r2SCAN+rVV10 predicts that monoclinic Li₂Mg₅In₂O₉ (C2/m, no. 12) has a bulk modulus K of 149 GPa. r2SCAN meta-GGA predicts that tetragonal Sr₂TiGeO₆ (P4/mmm, no. 123) has a bulk modulus K of 193 GPa. r2SCAN meta-GGA predicts that Co7Al4Te2 (P4mm) has a bulk modulus K of 102 GPa. r2SCAN meta-GGA gives trigonal AgMg₄GaS₆ (P3, no. 143) a bulk modulus K of 61 GPa. r2SCAN+rVV10 gives cubic Ba₄Ga₆As₁₂Te (I4̄3m, no. 217) a bulk modulus K of 47 GPa. r2SCAN meta-GGA predicts that orthorhombic PbCdO₃·H₂O (Amm2, no. 38) has a bulk modulus K of 84 GPa. r2SCAN meta-GGA gives monoclinic Pr₄Ru₃Rh₁₂Hg₉B₈ (C2/m, no. 12) a bulk modulus K of 111 GPa. r2SCAN+rVV10 predicts that monoclinic Ba₃Zr₂S₇ (P2₁/m, no. 11) has a bulk modulus K of 52 GPa. r2SCAN meta-GGA predicts that trigonal Pd₃Cu (P3̄m1, no. 164) has a bulk modulus K of 178 GPa. DFT (PBEsol) gives Ca2Zr3Ge4 (P21/c) a bulk modulus K of 92 GPa. r2SCAN meta-GGA predicts that tetragonal Hf₃Pd₆In (P4/mmm, no. 123) has a bulk modulus K of 160 GPa. r2SCAN meta-GGA predicts that rhombohedral trithorium tetranitride (R3̄m, no. 166) has a bulk modulus K of 155 GPa.